Simulation summary

Y₂InSn₂ (P4/mbm, No. 127), (100) slab, 11.6 Å thick; HISS; computed Eg 0.00 eV
V4MoRh5 (P4/mmm), Nb substituting for V (site 2 of 2), 12.5% Nb; r2SCAN+SOC; DOS within ~0.4 eV of EF 0.962 states/eV per atom
Ti₂W₂CN (I4̄m2, No. 119); PBEsol; formation energy -0.66 eV atom⁻¹
NbMoS₃Se (Pm, No. 6), ultrathin sheet, layer number N = 1; r2SCAN+D3(BJ); DOS within ~0.2 eV of EF 0.529 states/eV per atom
ScTa₂Ru (Immm, No. 71), (010) slab, 6.7 Å thick; PET-OMat-S (machine-learned potential); surface energy per unit area 2.10 J/m^2
Li₃PSSe₃ (Cm, No. 8); PBEsol+D3(BJ); computed Eg 2.07 eV
TlCNS (Pbcm); PBEsol; cell volume per atom 20.4 Å³/atom
TiNbSi (P-62m); r2SCAN+D3(BJ); DOS within ~0.2 eV of EF 0.743 states/eV per atom
ScTi₃ (Pmmn, No. 59), neutral titanium vacancy (site 1 of 2), 32-atom supercell, Ti-rich conditions; vdW-DF (remark: doubtful: it includes the strain energy of another functional's geometry); formation enthalpy 2.03 eV
B1 AlN, molybdenum replacing aluminum, 1 in every 27 substituted; GAM; total spin magnetic moment of the cell 3 Bohr magnetons; largest on-site spin moment 2.214 Bohr magnetons
CdHg₂Zn₃Te₆ (P31m, No. 157); TASK; computed Eg 1.42 eV
Mg₂CdHg₂Te₅ (C222, No. 21); PET-MAD-S 1.6 (machine-learned potential); transverse wave speed cT in a polycrystalline solid 1.364 km s⁻¹; elastic-constant Debye temperature TD 140.3 K
BiGaSnTe (R3m); r2SCAN+D3(BJ); unit-cell edge length a 4.296 Å; lattice parameter c 25.56 Å
CaPb4S5 (Immm), (001) surface, 10.4 Å film; PBEsol; computed Eg 0.58 eV
Nb2IrRh (P4/mmm), neutral H interstitial, 32-atom cell, from the pure elements; r2SCAN; formation enthalpy 0.00 eV
CaLa₄Zn₅ (P4/mmm, No. 123), (110) slab, 10.4 Å thick; PBEsol; surface energy per unit area 0.84 J/m^2
ScHf₄N₅ (C2/m, No. 12), oxygen replacing nitrogen (site 1 of 3), 1 in every 15 substituted; BEEF-vdW; DOS within ~0.4 eV of EF 0.297 states/eV per atom
Ti₆Bi₂N (P3̄m1, No. 164), (0001) slab, 4.8 Å thick; r2SCAN+rVV10+SOC; DOS within ~0.2 eV of EF 1.297 states/eV per atom
TiAuAl (P6̄m2, No. 187), (112̄0) slab, 6.5 Å thick; r2SCAN; surface energy per unit area 1.79 J/m^2
chalcopyrite CuInTe₂, mercury replacing copper, 1 in every 10 substituted; PET-OMat-S (machine-learned potential); substitution energy E_sub 0.33 eV
orthorhombic inverse perovskite Sr₃SiO, tin replacing silicon, 1 in every 8 substituted; r2SCAN+rVV10 (remark: doubtful: it includes the strain energy of another functional's geometry); substitution energy E_sub -0.91 eV
SnSb₂Te₄ (R3̄m, No. 166), rhenium replacing tin, 1 in every 4 substituted; r2SCAN+rVV10; unit-cell edge length a 4.337 Å; lattice parameter c 41.19 Å; mean distance between the dopant and its 6 nearest neighbours 2.729 Å; volume change per atom -1.963 %
ZrTi₃CrC₅ (R3m, No. 160), neutral zirconium vacancy, 40-site supercell; PBEsol+DMFT; largest local d moment surviving at long times in the paramagnet 0.367 Bohr magnetons; largest instantaneous d-shell moment m_inst 1.911 Bohr magnetons
W3Mo2Ni (Amm2), (110) surface, 7.8 Å film; r2SCAN; ⟨dNN⟩ 2.534 Å; film thickness (nucleus to nucleus) 6.205 Å; minimum distance between any two atoms 2.478 Å